DFT results

## CaIn<sub>2</sub>Ir<sub>4</sub>Ge<sub>4</sub>, thin film exposing the (001) face, about 13 Å thick, orientation given in the ordered crystal's axes, with silicon in place of the outermost germanium
DFT-r2SCAN results
vacuum work function: 5.0 eV